DFT results

1. VCo2Pt intermetallic (space group P4/mmm), neutral Va_V, 32 atoms per supercell, pure elements as reference: r2SCAN meta-GGA (remark: doubtful) E_f 2.09 eV
2. ordered Rh4Ni3Sn0.5Ge0.5 (space group Cmmm): r2SCAN meta-GGA electronic density of states near the Fermi level (within about 0.4 eV) 1.046 states/eV per atom, spin polarization near the Fermi level -32.21 %, largest local spin magnetic moment μ_spin 1.019 μ_B
3. RuNi4 intermetallic (space group I4/m), (110) face, slab thickness = 11.9 Å: HSE06 hybrid DFT electronic density of states near the Fermi level (within about 0.2 eV) 0.703 states/eV per atom
4. ZrPdSn intermetallic (space group Pnma): GGA-PBEsol lowest Γ-point phonon frequency excluding acoustic modes (imaginary reported as negative) 43.83 cm^-1
5. CsBrF6 (space group R-3m): PBEsol+D3 (remark: doubtful: it includes the strain energy of another functional's geometry) E_form -1.74 eV atom⁻¹
6. Ba3Ag5, (110) film, about 9 Å thick: HSE06 hybrid DFT workfunction 2.59 eV
7. Al2InBP4 (space group R3m), neutral O_i, 32-atom simulation cell: GW (G₀W₀@r2SCAN) calculated maximum gap around the Fermi energy 0.750 eV, calculated occupied-unoccupied gap 0.750 eV
8. YSc5Ni2Zn4 intermetallic (space group C2/m): HSE06 hybrid DFT E_form -0.41 eV atom⁻¹
9. tantalum aluminum oxide (Ta2AlO6) (space group P4_2/mnm), (100) face, slab thickness = 7.0 Å: DFT-LDA workfunction 4.57 eV
10. yttrium palladium zinc silicide (Y2Pd3ZnSi4) (space group P-4m2), Au_Pd (4-fold site), 1-in-12 replacement: r2SCAN meta-GGA electronic density of states near the Fermi level (within about 0.4 eV) 0.302 states/eV per atom
11. LaCuAlSi2 (space group I-4m2), (100) surface, 6.1 Å film: HSEsol (remark: doubtful: it includes the strain energy of another functional's geometry) surface formation energy 1.26 J m-2
12. ScMn2Al5 intermetallic (space group I4/mmm): PET-OMat-S (machine-learned potential) (remark: without LO-TO splitting) ω_max(Γ) 346 cm^-1
13. Al3PSb2 (space group Pm), Te_Sb (site 4 of 4), 1-in-16 replacement: r2SCAN meta-GGA length of lattice vector a 7.285 angstrom, unit-cell edge length b 4.208 angstrom, unit-cell parameter c 10.23 angstrom, avg. dopant–NN distance (4 neighbors) 2.755 angstrom, ΔV_atom/V_atom -0.086 %
14. Mo2As2P (space group Imm2): HSE06 hybrid DFT calculated E_gap 0.00 eV
15. Pb3SnTe3S (space group Cm): r2SCAN meta-GGA E_form -0.47 eV atom⁻¹
16. nickel palladium iridium silicide (NiPdIr4Si4) (space group C2/m): HISS electronic density of states near the Fermi level (within about 0.4 eV) 0.277 states/eV per atom